W3S4Se2, atomically thin sheet, +3% uniaxial strain along the shortest lattice vector; HSE06@PBE (remark: doubtful); ionisation energy: 5.46 eV
NiO2 (nickel dioxide), atomically thin sheet, -1.5% in-plane biaxial strain; HSE06 (remark: doubtful: the step to a band edge, which was taken from another method's bands, may not hold here); ionisation energy: 9.78 eV
Bi2Se2Te, atomically thin sheet, -0.75% in-plane biaxial strain; PBE; ionisation energy: 5.93 eV
HgZnCl4, sheet, +3% uniaxial strain in its plane, at right angles to a shortest lattice vector; revPBE; ionisation energy: 7.62 eV
Sb3GaSe4Te2, atomically thin sheet; PBE (remark: doubtful); ionisation energy: 5.09 eV
SnGeS2Se2, atomically thin sheet, +2% uniaxial strain along the shortest lattice vector; r²SCAN; ionisation energy: 6.33 eV
MoSe2, sheet, +1% uniaxial strain along a shortest lattice vector; HSE03; ionisation energy: 5.65 eV
MoSSe, atomically thin sheet; HSE06@PBE (remark: doubtful); ionisation energy: 5.39 eV
In2TeSe, atomically thin sheet; HSE06@PBE (remark: doubtful); ionisation energy: 5.83 eV
TiSnS4, atomically thin sheet; r²SCAN; ionisation energy: 6.75 eV
HfTiS2Se2, atomically thin sheet, -0.8% in-plane biaxial strain; r²SCAN; ionisation energy: 5.82 eV
MoS2, sheet; RPBE; ionisation energy: 5.82 eV